DFT results

1. SrAlSi in I41md: r2SCAN mean density of states in a window of roughly ±0.2 eV centred on EF 0.395 states/eV per atom, Drude ħω_p (rms average over x, y and z) 3.770 eV, in-plane Drude plasma frequency 3.969 eV, c-axis unscreened plasma energy 3.337 eV, direction-averaged ρλ 19.98 10⁻¹⁶ Ω m², bulk resistivity × MFP, basal plane 18.66 10⁻¹⁶ Ω m²
2. Heusler MnFe2Si, uniaxial strain ∥ [001]: -0.75%: AM05 mean density of states in a window of roughly ±0.2 eV centred on EF 0.995 states/eV per atom, average Fermi velocity 1.332 10⁵ m/s, spin polarisation in the vicinity of the Fermi level 97.44 %, maximum atom-resolved spin moment 2.447 μB, energy relative to the unstrained structure 0.121 meV atom⁻¹, uniaxial stress (tension positive) -0.722 GPa
3. Zr2RuN3 in P-3m1, in the unit cell of Zr2NbN3: WC mean density of states in a window of roughly ±0.2 eV centred on EF 0.379 states/eV per atom
4. Ti2C in P-31m: WC mean density of states in a window of roughly ±0.2 eV centred on EF 1.026 states/eV per atom
5. Nb3MoO6 in R3: r2SCAN+D3(BJ) mean density of states in a window of roughly ±0.2 eV centred on EF 0.643 states/eV per atom
6. Co2AlGe2 in P-3m1: r2SCAN mean density of states in a window of roughly ±0.2 eV centred on EF 0.375 states/eV per atom
7. Sc2GaSi2 in P4/mbm: HSE06 mean density of states in a window of roughly ±0.2 eV centred on EF 0.264 states/eV per atom, G_VRH 70.79 GPa, VRH-averaged elastic modulus E 172.4 GPa, C11 166.7 GPa, C12 78.08 GPa, C13 58.82 GPa
8. CaMgPd2Zn in I-4m2: PBEsol mean density of states in a window of roughly ±0.2 eV centred on EF 0.358 states/eV per atom, Drude ħω_p (rms average over x, y and z) 5.296 eV, in-plane Drude plasma frequency 5.212 eV, c-axis unscreened plasma energy 5.461 eV, direction-averaged ρλ 14.49 10⁻¹⁶ Ω m², bulk resistivity × MFP, basal plane 15.12 10⁻¹⁶ Ω m²
9. In5N2PAs2 in R3m, +1.6% equibiaxial strain in (0001): r2SCAN mean density of states in a window of roughly ±0.2 eV centred on EF 0.076 states/eV per atom, energy relative to the unstrained structure 4.727 meV atom⁻¹, average in-plane stress (tensile positive) 2.061 GPa
10. VTaC in P21/m: r2SCAN+SOC mean density of states in a window of roughly ±0.2 eV centred on EF 0.318 states/eV per atom
11. Ba2O in P4/nmm: vdW-DF2 mean density of states in a window of roughly ±0.2 eV centred on EF 0.814 states/eV per atom
12. Hf2W2CN2 in Imm2: r2SCAN mean density of states in a window of roughly ±0.2 eV centred on EF 0.439 states/eV per atom
13. PbSiC in P-3m1: PBEsol mean density of states in a window of roughly ±0.2 eV centred on EF 0.341 states/eV per atom
14. YNb2Ni2 in I4/mmm: HSE06 mean density of states in a window of roughly ±0.2 eV centred on EF 1.042 states/eV per atom
15. Ni2In3 in P-3m1, +2% equibiaxial strain in (11-20): WC mean density of states in a window of roughly ±0.2 eV centred on EF 0.339 states/eV per atom
16. ε-dititanium nitride: WC mean density of states in a window of roughly ±0.2 eV centred on EF 0.499 states/eV per atom
17. ScPt2Zn in I4/mmm: vdW-DF-cx mean density of states in a window of roughly ±0.2 eV centred on EF 0.287 states/eV per atom, average Fermi velocity 7.436 10⁵ m/s
18. VCu3 in Fm-3m: PBEsol mean density of states in a window of roughly ±0.2 eV centred on EF 0.550 states/eV per atom, average Fermi velocity 2.807 10⁵ m/s, G_VRH 59.93 GPa, VRH-averaged elastic modulus E 162.1 GPa, Poisson's ratio (Voigt–Reuss–Hill average) 0.352
19. Pt2Cu in I4/mmm: BEEF-vdW mean density of states in a window of roughly ±0.2 eV centred on EF 1.256 states/eV per atom, average Fermi velocity 3.351 10⁵ m/s, Drude ħω_p (rms average over x, y and z) 6.269 eV, in-plane Drude plasma frequency 6.737 eV, c-axis unscreened plasma energy 5.207 eV, direction-averaged ρλ 6.275 10⁻¹⁶ Ω m²
20. Ca2Cu2AsSb in P-6m2, +2.4% equibiaxial strain in (10-10): r2SCAN+SOC mean density of states in a window of roughly ±0.2 eV centred on EF 0.147 states/eV per atom, energy relative to the unstrained structure 9.154 meV atom⁻¹, average in-plane stress (tensile positive) 2.732 GPa
21. Y2RuNiZn in Imm2, +2% equibiaxial strain in (001): PBEsol mean density of states in a window of roughly ±0.2 eV centred on EF 0.719 states/eV per atom, energy relative to the unstrained structure 7.299 meV atom⁻¹, average in-plane stress (tensile positive) 2.962 GPa
22. Y2RuAgC in P4/mmm: HSE06 mean density of states in a window of roughly ±0.2 eV centred on EF 0.367 states/eV per atom
23. Pt8Ga in I4/mmm: PBEsol mean density of states in a window of roughly ±0.2 eV centred on EF 0.954 states/eV per atom, G_VRH 70.85 GPa, VRH-averaged elastic modulus E 195.5 GPa, C11 395.9 GPa, C12 184.6 GPa, C13 237.9 GPa
24. HfTiSe3Te in P3m1: r2SCAN+D3(BJ) mean density of states in a window of roughly ±0.2 eV centred on EF 0.282 states/eV per atom, G_VRH 23.41 GPa, VRH-averaged elastic modulus E 56.84 GPa, C11 103.2 GPa, C12 21.12 GPa, C13 10.31 GPa
25. TiMoAgAl in Pmmm: HSE06 mean density of states in a window of roughly ±0.2 eV centred on EF 0.345 states/eV per atom, average Fermi velocity 3.883 10⁵ m/s
26. SrNi3Si2 in P6/mmm: HSE06 mean density of states in a window of roughly ±0.2 eV centred on EF 0.576 states/eV per atom
27. LaTi2SnC in P4/mmm: WC mean density of states in a window of roughly ±0.2 eV centred on EF 1.025 states/eV per atom, spin polarisation in the vicinity of the Fermi level 6.85 %, maximum atom-resolved spin moment 0.331 μB
28. Mo2IrRh in I4/mmm: PBEsol mean density of states in a window of roughly ±0.2 eV centred on EF 0.517 states/eV per atom, average Fermi velocity 7.093 10⁵ m/s, G_VRH 179.9 GPa, VRH-averaged elastic modulus E 454.4 GPa, C11 458.4 GPa, C12 273.0 GPa
29. AlSe in P63/mmc: rev-vdW-DF2 mean density of states in a window of roughly ±0.2 eV centred on EF 0.437 states/eV per atom, average Fermi velocity 5.366 10⁵ m/s, energy per atom referenced to the R3m structure 382.7 meV atom⁻¹
30. W3N2 in R-3c: HSE06 mean density of states in a window of roughly ±0.2 eV centred on EF 0.344 states/eV per atom
31. CoPtSi2 in Pmn21: PBEsol mean density of states in a window of roughly ±0.2 eV centred on EF 0.199 states/eV per atom, G_VRH 99.94 GPa, VRH-averaged elastic modulus E 257.6 GPa, Poisson's ratio (Voigt–Reuss–Hill average) 0.289, polycrystalline longitudinal sound velocity 5.868 km/s, polycrystalline transverse sound velocity 3.197 km/s
32. NbVRu2 in P4/mmm: HSE12s mean density of states in a window of roughly ±0.2 eV centred on EF 0.361 states/eV per atom, average Fermi velocity 4.276 10⁵ m/s, C11 414.8 GPa, C12 290.7 GPa, C13 214.4 GPa, C33 435.2 GPa